{"formula": "the transition state of the gas-phase ligand exchange BBr(CH3)2 + Al(CH3)3 → B(CH3)3 + Al(CH3)2Br", "case": "singlet path", "xc": "ωB97X-D3(BJ)", "bond-forming Al···Br distance [angstrom]": 2.58, "Al–Br Mayer bond order (forming bond)": 0.40}